MoW4O12 in P1 was studied in r²SCAN+U, where its distance to the next valence band of its spin equals 0.04 eV.
Within r²SCAN+U, Co3B7O13Br in F222 is found to have a distance to the next valence band of its spin of 0.00 eV.
CrCl2 in Pnnm was studied in r²SCAN+U, where its distance to the next valence band of its spin equals 0.08 eV.
Within r²SCAN+U, CoZnAc2O6 in Fm-3m is found to have a distance to the next valence band of its spin of 0.00 eV.
Within r²SCAN, Cs2Gd4Cu4S9 in C2/m is found to have a distance to the next valence band of its spin of 0.03 eV.
Cs2La2US6 in C2/m was studied in r²SCAN+rVV10, where its distance to the next valence band of its spin equals 0.05 eV.
Within r²SCAN+U, FePO4 in Pc is found to have a distance to the next valence band of its spin of 0.00 eV.
PaOBr in R-3m was studied in r²SCAN+rVV10, where its distance to the next valence band of its spin equals 0.00 eV.
YNiSO7H3 in Pnma was studied in r²SCAN+U, where its distance to the next valence band of its spin equals 0.00 eV.
Within r²SCAN+U, CoLiRb2F6 in Immm is found to have a distance to the next valence band of its spin of 0.00 eV.
Within r²SCAN, SrTcO3 in Imma is found to have a distance to the next valence band of its spin of 0.01 eV.
Within r²SCAN+U, MnSb2O4 in P42/mbc is found to have a distance to the next valence band of its spin of 0.00 eV.
PdKF3 in Pm-3m was studied in r²SCAN, where its distance to the next valence band of its spin equals 0.00 eV.
Within r²SCAN+U+rVV10, Fe2Ca3O5Br2 in I4/mmm is found to have a distance to the next valence band of its spin of 0.00 eV.
Cu3LiCs2F12 in R-3m was studied in r²SCAN, where its distance to the next valence band of its spin equals 0.01 eV.
SnAgLi2F8 in Cmmm was studied in r²SCAN, where its distance to the next valence band of its spin equals 0.26 eV.
NiCu2K2F6 in C2/m was studied in r²SCAN+U, where its distance to the next valence band of its spin equals 0.00 eV.
Ag3F8 in P2_1/c was studied in r²SCAN, where its distance to the next valence band of its spin equals 0.00 eV.
Within r²SCAN, PaK2F6 in P4_2/mnm is found to have a distance to the next valence band of its spin of 0.00 eV.
Within r²SCAN, V9S8 in P1 is found to have a distance to the next valence band of its spin of 0.05 eV.
Cs2ZnMnCl6 in Fm-3m was studied in r²SCAN+U+rVV10, where its distance to the next valence band of its spin equals 0.49 eV.
MoFeMg2O6 in P1 was studied in r²SCAN+U, where its distance to the next valence band of its spin equals 1.07 eV.
Within r²SCAN+U, RuCoSr3O6 in C2/c is found to have a distance to the next valence band of its spin of 0.00 eV.
Tl3Ca2UTe6 in C2/m was studied in r²SCAN+rVV10, where its distance to the next valence band of its spin equals 0.31 eV.
C26H24Cl2CoN4O8 in P-1 was studied in r²SCAN+rVV10, where its distance to the next valence band of its spin equals 0.04 eV and its distance to the valence top of the other spin equals 0.21 eV.
PdCoZnO4 in Imma was studied in r²SCAN+U, where its distance to the next valence band of its spin equals 0.12 eV.
PdBiAgF6 in P4_2nm was studied in r²SCAN, where its distance to the next valence band of its spin equals 0.00 eV.
Within r²SCAN, CuAg3F6 in P2_1/c is found to have a distance to the next valence band of its spin of 0.00 eV.
Within r²SCAN, Cs3NaAg2F9 in P-3m1 is found to have a distance to the next valence band of its spin of 0.20 eV.
MnSO4F in C2/c was studied in r²SCAN+U, where its distance to the next valence band of its spin equals 0.73 eV.
NpK5O5 in C2 was studied in r²SCAN, where its distance to the next valence band of its spin equals 0.88 eV.
Within r²SCAN, GdCl2F in C2/c is found to have a distance to the next valence band of its spin of 0.00 eV.